First-principles data

PBEsol on r²SCAN geometries gives one impact of a neutral 5 eV Cl atom on a-SiO$_2$ with 1.4 free OH/nm² (incident along the normal, aimed at a point 0.1 Å from the highest Si atom, on a line that passes 1.28 Å from O at the top and 1.96 Å from H 0.1 Å above the top, slab at 0 K, at the moment of the greatest force on the projectile) (remark: not checked against measurements; one trajectory, not a mean; a learned potential made the glass) a potential energy (relative to the slab at rest and the projectile far away) of 2.06 eV.
RPBE on r²SCAN geometries predicts that one impact of a neutral 50 eV Ar atom on Mo(110) covered by a half-monolayer O adlayer in threefold hollows, (2×1) periodicity (incident at 75° from the normal, on a line that passes 1.74 Å from O 1.1 Å above the top and 1.92 Å from O 1.1 Å above the top, slab at 0 K, at the moment of the greatest force on the projectile) (remark: not checked against measurements; one trajectory, not a mean) has a potential energy (relative to the slab at rest and the projectile far away) of 7.74 eV.
PBEsol on r²SCAN geometries gives one impact of a neutral 15 eV Ar atom on initially bare Si(100), with buckled dimers (p(2×2)), after adding 13.5 F per nm² (incident along the normal, on a line that passes 0.72 Å from F 1.0 Å above the top and 1.81 Å from Si 0.2 Å below the top, slab at 0 K, at the moment of the greatest force on the projectile) (remark: not checked against measurements; one trajectory, not a mean) a potential energy (relative to the slab at rest and the projectile far away) of 5.44 eV.